Simulation summary

Q: What does DFT (PBE) give for B2 NiAl (Pm-3m) (+0.5% biaxial strain in the (001) plane)?
A: The N(E) within ~0.2 eV of EF is 0.426 states/eV per atom, the average electron speed at the Fermi level is 7.246 10⁵ m/s, the energy relative to the unstrained structure is 0.195 meV per atom and the mean in-plane stress (negative in compression) is 0.559 GPa.

Task: estimate the PET-OMat-S (machine-learned potential) result for SrBa3Si8 (No. 155).
Answer: elastic constant C44 25.24 GPa, νH 0.286, longitudinal wave velocity of the polycrystalline aggregate 4.646 km s⁻¹, shear sound speed (polycrystalline) 2.542 km s⁻¹ and θD from elastic constants 287.4 K

Q: What does PET-OMAD-S (machine-learned potential) give for IrCo2Cu2Al10 (P4mm) (+2% biaxial strain in the (001) plane)?
A: The cell volume per atom is 16.0 A^3/atom.

Task: estimate the DFT (PBEsol) result for B32 InLi (remark: without LO-TO splitting).
Answer: ω_max(Γ) 288 cm-1

Q: What does PBE+U give for NiRuBa3O7 (No. 107)?
A: The enthalpy of formation is -2.24 eV atom⁻¹.

Q: What does DFT (PBE) give for YCoAl9 (P63/mmc)?
A: The cell volume per atom is 17.5 A^3/atom.

Task: estimate the PET-OMat-S (machine-learned potential) result for Al2IrCo (No. 225).
Answer: cell volume per atom 12.8 A^3/atom

Task: estimate the Stillinger-Weber (force field) result for Zn2SSe (No. 156) (P3m1 site ordering, fraction of unlike pairs = 12%).
Answer: cell volume per atom 21.3 A^3/atom

Task: estimate the DFT (PBEsol) result for GaInSc2O6 (No. 164) ((0001) plane strained biaxially by +1.6%).
Answer: average electron effective mass 0.28 m_e

Q: What does r2SCAN meta-GGA give for a freestanding sheet of GeP (in-plane strain: +1%, biaxial)?
A: The mean nearest-neighbour distance is 2.347 Å, the vertical distance between the top and bottom atoms is 4.854 Å, the d_min(P–first shell) is 2.337 Å and the longest P–neighbour distance in the first coordination sphere is 2.381 Å.

Task: estimate the DFT (PBEsol) result for Al6MgAuHf4 (No. 12).
Answer: crystal density 8.744 g/cm³, mean nearest-neighbour distance 2.773 Å, cell length a 9.101 Å, lattice constant b 5.304 Å, lattice parameter c 9.172 Å and conventional-cell β 109.7 deg

Q: What does RPBE give for Au4In7Bi (Amm2) (+0.8% biaxial strain in the (100) plane)?
A: The cell volume per atom is 26.8 A^3/atom.

Task: estimate the WC result for NbAlO4 (No. 115).
Answer: enthalpy of formation -2.71 eV atom⁻¹

Q: What does PET-OMat-S+D3(BJ) (machine-learned potential) give for ReSTe (No. 216) (+1.5% shear, axes [001] and [110])?
A: The energy relative to the unstrained structure is 0.934 meV per atom and the shear stress component is 0.947 GPa.

Task: estimate the DFT (PBEsol) result for TiZr2HfO8 (No. 121) (+1% [110] uniaxial strain).
Answer: cell volume per atom 10.8 A^3/atom

Q: What does PET-OMAD-S (machine-learned potential) give for cubic CsPbF3 (Pm-3m)?
A: The lowest zone-center optical phonon frequency (negative if imaginary) is -53.32 cm-1.